With rev-vdW-DF2, we obtain for SiClF2 on the mixed cobalt/silicon-terminated CoSi (100) surface a shortest bond from adsorbate Si to surface Co of 2.23 Å, a shortest bond from adsorbate Cl to surface Co of 2.38 Å, a F-Si bond length within the adsorbate of 1.61 Å and a Si-Cl bond length within the adsorbate of 2.27 Å.
With HSE06 ΔSCF on r2SCAN+rVV10 geometries, we obtain for a C atom (in C2H6B; bonded to 3 H and B; one of 2 alike) of reacted BMe3 (split into C2H6B (on Si) and CH3 (on Si)) on bare Si(100) p(2×2) surface with tilted dimers (areal coverage of 0.85 per square nanometer) (remark: not checked against measurements; other products may be lower) a core-level C 1s binding-energy shift (relative to C bonded to 3 H and B in gaseous BMe3) of -0.65 eV.
Calculations on substitutional Cu on the Ti site in amorphous Ru50Ti50 (averaged over sites) with DFT (r2SCAN) (remark: not checked against measurements; a learned potential made the glass; only 1 site gave a value) yield a substitution energy (against bulk Cu and bulk Ti) of 1.10 eV.
Calculations on a freestanding anatase-phase (I41/amd) TiO2 nanosheet with (110) faces and 12 cation layers (H2O coverage of 1 per 25 Å² on each side) with r2SCAN+rVV10 (remark: not checked against measurements) yield a mean bond length in cation layer 1 (counted from the surface, mean of both faces) of 1.873 Å, a mean bond length in cation layer 2 (counted from the surface, mean of both faces) of 1.944 Å, a mean bond length in cation layer 3 (counted from the surface, mean of both faces) of 1.942 Å, a mean bond length in cation layer 4 (counted from the surface, mean of both faces) of 1.946 Å, a mean bond length in cation layer 5 (counted from the surface, mean of both faces) of 1.944 Å and a mean bond length in cation layer 6 (counted from the surface, mean of both faces) of 1.945 Å.
Calculations on the etch step (*Ge)(*GeH)GeF2 + HF(g) + H2O(g) → (*Ge)GeF3 + *GeH2 + H2O(g) (HF breaking the Ge-Ge chain bond, with H2O as the proton's relay; once the site has reacted with 1 HF) on H-terminated Ge(110) (one H per surface Ge atom) (1.36 nm² supercell) with transition-state theory on r2SCAN+rVV10 (remark: this method missed its lab check on barriers) yield a log10 of the rate constant of crossing the barrier in s⁻¹ (from the adsorbed state, 25 °C) of -13.4, a log10 of the rate constant of crossing the barrier in s⁻¹ (from the adsorbed state, 250 °C) of -2.9 and a log10 of the rate constant of crossing the barrier in s⁻¹ (from the adsorbed state, 600 °C) of 2.7.
With CCSD(T)//ωB97X-D3(BJ), we obtain for the gas-phase dissociation RuClBr2 → RuClBr + Br (remark: not checked against measurements) a bond dissociation energy at 0 K of 1.91 eV.
With ωB97M-V//ωB97X-D3(BJ), we obtain for the gas-phase DEA channel HfF3(NH2) + e⁻ → HfF3⁻ + NH2 (remark: not checked against measurements) a thermochemical threshold energy at 0 K of 3.43 eV.
Calculations on cleavage of hydrogen from surface-bound CHCHC, with CCHC and H both staying adsorbed, on Al3Ti(110) terminated by aluminum with rev-vdW-DF2 (remark: this method missed its lab check) yield an activation barrier from the adsorbed reactant of 1.04 eV.
Calculations on an O atom (in ClMoO2; bonded to Mo) of the adsorbed product of the step MoO2Cl2 → MoO2Cl* + Cl* on pristine AlN (10-10) facet (areal coverage of 1.08 per square nanometer) with PBEsol ΔSCF on r2SCAN+rVV10 geometries (remark: not checked against measurements; the product may have lower forms) yield a core-level O 1s binding-energy shift (relative to O bonded to Mo in gaseous MoO2Cl2) of -2.73 eV.
With HSE06 on r2SCAN geometries, we obtain for an O atom (bonded to 3 In and 1 Zn; 2.73 Å from the defect) at interstitial H (charge -1; as H on metal; nearest metals In at 1.8 Å, In at 1.9 Å, In at 2.6 Å, Zn at 3.2 Å and In at 3.6 Å) in a-InGaZnO4 (cooling rate 270 K/ps) (remark: such values missed their lab check; a learned potential made the glass; usually not the lowest form at this charge) a quadrupole coupling C_Q of ¹⁷O of -2.95 MHz.
Calculations on the gas-phase dissociative ionization e⁻ + TaF5(PMe3) → TaF5⁺ + PMe3 + 2 e⁻ with ωB97M-V//ωB97X-D3(BJ) (remark: not checked against measurements) yield a thermochemical threshold energy at 0 K of 14.62 eV.
Calculations on the gas-phase reaction Mo(NEt2)5 → Mo(NHEt)(NEt2)4 + C2H4 with PBE0-D3(BJ) (remark: not checked against measurements) yield a reaction enthalpy at 298 K of 49.2 kJ/mol and a reaction entropy at 298 K and 1 bar of 194 J/(mol K).
Calculations on the reaction Hf(NO3)4 → HfN4O12* (with its ring open) at a full inhibitor layer of acetic acid (bound by AcOH → C2H3O2* + ½ H2; 7.6 per nm²) on bare Ru(0001) surface (1.57 nm² surface unit cell) with optB88-vdW//r2SCAN+rVV10 (remark: not checked against measurements; an inhibitor lifts off the surface, over an unknown barrier; includes a rearrangement of the surface; the inhibitors move aside, over an unknown barrier) yield a transition-state energy (relative to the separated reactants) of -0.57 eV.
With transition-state theory on rev-vdW-DF2//r2SCAN+rVV10, we obtain for the reaction O-H* + Hf(OiPr)4 → O-Hf(OiPr)3* + iPrOH (Hf(OiPr)4 = tetraisopropoxohafnium) on wurtzite-structure (B4) CoO(0001) with 5.7 bridging OH per nm², standing in for the native oxide of cobalt (at a gas pressure of 10 Pa, in a 1.40 nm² simulation cell) (remark: this method missed its lab check on sticking probabilities; includes a rearrangement of the surface; this method nearly closes the oxide's gap) a Arrhenius activation energy of the reaction from the adsorbed state (250 °C) of 0.34 eV and a log10 of the rate constant of the reaction from the adsorbed state in s⁻¹ (250 °C) of 9.8.
Calculations on an H atom at an interstitial site inside a suspended 2H-WSe2 monolayer with dielectric-dependent range-separated hybrid r2SCAN yield a most stable charge with Fermi level in mid gap of 1 e, a highest stable charge of 1 e and a lowest stable charge of -1 e.
Calculations on an O atom (bonded to 1 In and 3 Zn; 2.80 Å from the defect) at an O vacancy holding one H (charge +1; as H on metal; the missing O was bonded to 1 In and 3 Zn; nearest metals Zn at 1.7 Å, Zn at 1.9 Å, In at 2.2 Å, Zn at 2.5 Å and Ga at 3.6 Å) in amorphous In-Ga-Zn oxide (In:Ga:Zn = 1:1:4) with HSE06 on r2SCAN geometries (remark: such values missed their lab check; a learned potential made the glass) yield a quadrupole coupling C_Q of ¹⁷O of -1.45 MHz.